crystal & symmetry & system & functional & remark & result & experiment \\
\hline
SnGeS$_{2}$ & #31 & - & r²SCAN+rVV10 & - & mean atomic volume 22.7 Å3/atom & - \\
LiSi$_{2}$N$_{3}$ & #36 & - & HSE06 & - & calculated direct band gap 6.97 eV & - \\
LiMg$_{2}$Ag & #225 & element: Ag & PBEsol, harmonic & - & PBEsol rms displacement of Ag along one axis at 298 K 0.113 angstrom & - \\
CsPdH & #63 & - & r2SCAN & - & ρ$_{calc}$ 5.01 g/cm^3; formation energy ΔE$_{cp}$ relative to the most competing phases -40 meV per atom; E$_{coh}$ 2.67 eV per atom & - \\
TmAgSn & #189 & - & r2SCAN & 4f levels left out & calculated E$_{gap}$ 0.00 eV & - \\
Zr2BCl2 & P-3m1 & - & optB86b-vdW & - & net magnetization 0.00 μB per atom & - \\
Bi2O2(TeO3) & Aem2 & - & r²SCAN+rVV10 & - & ρ$_{calc}$ 7.97 g/cm^3; formation energy ΔE$_{cp}$ relative to the most competing phases -14 meV per atom; E$_{coh}$ 4.06 eV per atom & density = 7.78 g/cm³ (smirnite, specific gravity) \\
Ra$_{2}$P$_{2}$S$_{6}$ & #2 & - & r²SCAN+rVV10 & - & ρ$_{calc}$ 4.51 g/cm^3; E$_{coh}$ 4.26 eV per atom & - \\
Ca3MgPt2 & P21/m & - & r²SCAN+rVV10 & - & formation energy from the elements -0.79 eV per atom & - \\
Tm$_{4}$IrHg$_{3}$ & #65 & - & r2SCAN & - & mean atomic volume 22.8 Å3/atom & - \\
CaPdAs$_{2}$ & #63 & - & r²SCAN+rVV10 & - & net magnetization 0.00 μB per atom & - \\
NbV$_{2}$ & #227 & - & r2SCAN & - & mean atomic volume 15.1 Å3/atom & - \\